DFT results

formula  symmetry  case  method  remark  result
Al-Cu compound Al$_{2}$Cu  -  (100)-cut slab, about 13 Å thick, with ruthenium in place of the outermost copper  DFT (PBE)  doubtful  N(E) within ~0.2 eV of E$_{F}$ 0.541 states/eV per atom
iron titanium sulfide FeTi$_{2}$S$_{4}$  C2/m, #12  (001) face, slab thickness = 15.0 Å  DFT (PBE)  doubtful  N(E) within ~0.2 eV of E$_{F}$ 0.562 states/eV per atom
cobalt gold silicide CoAuSi$_{2}$  Pmn2$_{1}$, #31  (100) face, slab thickness = 3.5 Å  r2SCAN meta-GGA  doubtful  N(E) within ~0.2 eV of E$_{F}$ 0.295 states/eV per atom
tungsten carbide W$_{6}$C$_{5}$  C2/m, #12  (010) face, slab thickness = 4.6 Å  DFT (PBEsol)  -  N(E) within ~0.2 eV of E$_{F}$ 0.677 states/eV per atom
hafnium zirconium nitride HfZrN$_{2}$  I4$_{1}$/amd, #141  (001) face, slab thickness = 4.6 Å  DFT (PBE)  -  N(E) within ~0.2 eV of E$_{F}$ 0.512 states/eV per atom
body-centered cubic elemental tantalum  -  -  rVV10  -  N(E) within ~0.2 eV of E$_{F}$ 1.283 states/eV per atom; ⟨v$_{F}$⟩ 6.187 10⁵ m/s
In-Al compound In$_{2}$Al$_{5}$  C2/m, #12  (100) face, slab thickness = 8.9 Å  RPBE  doubtful  N(E) within ~0.2 eV of E$_{F}$ 0.449 states/eV per atom
(001)-oriented gamma′-Cu$_{3}$Al surface  -  slab thickness = 4.6 Å  DFT (PBE)  doubtful  N(E) within ~0.2 eV of E$_{F}$ 0.367 states/eV per atom
(110)-oriented MoGeSi surface  I4mm, #107  slab thickness = 4.6 Å  optB88-vdW  -  N(E) within ~0.2 eV of E$_{F}$ 0.710 states/eV per atom
Ti-Au compound TiAu$_{3}$  I4/mmm, #139  -  revPBE  -  N(E) within ~0.2 eV of E$_{F}$ 0.808 states/eV per atom; ⟨v$_{F}$⟩ 3.383 10⁵ m/s; largest atomic spin magnetic moment 0.026 Bohr magnetons
Hf$_{2}$P$_{3}$I$_{3}$  Pm, #6  -  DFT (PBE)  -  N(E) within ~0.2 eV of E$_{F}$ 0.176 states/eV per atom
Cu  Fm-3m  -  LDA (VWN)  -  N(E) within ~0.2 eV of E$_{F}$ 0.298 states/eV per atom; ⟨v$_{F}$⟩ 10.96 10⁵ m/s
Hf-Ti compound HfTi$_{3}$  Imm2, #44  (100) face, slab thickness = 6.0 Å  revPBE  doubtful  N(E) within ~0.2 eV of E$_{F}$ 1.190 states/eV per atom
Nb2V2CN3  Imm2  (100) surface, 5.7 Å film  r2SCAN meta-GGA  -  N(E) within ~0.2 eV of E$_{F}$ 0.644 states/eV per atom
(001)-oriented MoPt2-type VPt$_{2}$ surface  Immm, #71  slab thickness = 16.8 Å  r2SCAN meta-GGA  -  N(E) within ~0.2 eV of E$_{F}$ 0.998 states/eV per atom
(10$\bar{1}$0)-oriented hexagonal close-packed elemental ruthenium surface  -  slab thickness = 11.6 Å  DFT (PBE)  -  N(E) within ~0.2 eV of E$_{F}$ 1.127 states/eV per atom
Li-Ag-Cd compound Li$_{2}$AgCd  F$\bar{4}$3m, #216  (110) face, slab thickness = 4.6 Å  DFT (PBE)  doubtful  N(E) within ~0.2 eV of E$_{F}$ 0.366 states/eV per atom
Nb2W  Fmmm  (001) surface, 6.9 Å film  DFT (PBE)  -  N(E) within ~0.2 eV of E$_{F}$ 0.976 states/eV per atom
Ta$_{2}$AsP  Imm2, #44  -  DFT (PBE)  -  N(E) within ~0.2 eV of E$_{F}$ 0.141 states/eV per atom; G$_{Hill}$ 106.2 GPa; Young's modulus (Voigt–Reuss–Hill average) 268.7 GPa; Poisson's ratio from the Hill-averaged bulk and shear moduli 0.264; polycrystalline P-wave velocity 5.348 km s⁻¹; transverse acoustic velocity v$_{T}$ in polycrystalline form 3.027 km s⁻¹
(010)-oriented PtPdGeSi surface  Pmc2$_{1}$, #26  slab thickness = 12.2 Å  PW91  -  N(E) within ~0.2 eV of E$_{F}$ 0.378 states/eV per atom
(11$\bar{2}$0)-oriented PtCoOSe surface  R3m, #160  slab thickness = 4.7 Å  revPBE  -  N(E) within ~0.2 eV of E$_{F}$ 1.035 states/eV per atom
Hg-Sn compound HgSn$_{3}$  P6$_{3}$/mmc, #194  -  r2SCAN meta-GGA  doubtful  N(E) within ~0.2 eV of E$_{F}$ 0.419 states/eV per atom
Rh-Pb compound RhPb$_{2}$  I4/mcm, #140  (101) face, slab thickness = 11.2 Å  DFT (PBEsol)  -  N(E) within ~0.2 eV of E$_{F}$ 0.671 states/eV per atom
(100)-oriented B19 TiPt surface  -  slab thickness = 9.3 Å  WC  -  N(E) within ~0.2 eV of E$_{F}$ 1.230 states/eV per atom
(11$\bar{2}$0)-oriented WC-type niobium(III) nitride surface  -  slab thickness = 11.7 Å  DFT-LDA  -  N(E) within ~0.2 eV of E$_{F}$ 0.418 states/eV per atom
Mg2Ag  I4/mmm  (001) surface, 20.2 Å film  PBE+D2  doubtful: the k-mesh, or the interpolation on it, may be too coarse  N(E) within ~0.2 eV of E$_{F}$ 0.283 states/eV per atom
ThGe$_{2}$ (thorium digermanide)  Cmmm, #65  (100) face, slab thickness = 6.0 Å  DFT (PBEsol)  -  N(E) within ~0.2 eV of E$_{F}$ 0.935 states/eV per atom
Cd-Cu compound CdCu$_{2}$  I4/mmm, #139  (110) face, slab thickness = 8.7 Å  DFT (PBE)  -  N(E) within ~0.2 eV of E$_{F}$ 0.336 states/eV per atom
Si$_{2}$CGe  R3m, #160  -  DFT (PBEsol)  -  N(E) within ~0.2 eV of E$_{F}$ 0.185 states/eV per atom
PtPdSi  I-4m2  (100) surface, 8.2 Å film  DFT (PBE)  doubtful  N(E) within ~0.2 eV of E$_{F}$ 0.428 states/eV per atom
(001)-oriented theta-CuGa$_{2}$ surface  -  slab thickness = 5.8 Å  rSCAN  -  N(E) within ~0.2 eV of E$_{F}$ 0.474 states/eV per atom
lutetium gold germanide LuAuGe  P6$_{3}$mc, #186  (11$\bar{2}$0) face, slab thickness = 4.3 Å  DFT-LDA  -  N(E) within ~0.2 eV of E$_{F}$ 0.442 states/eV per atom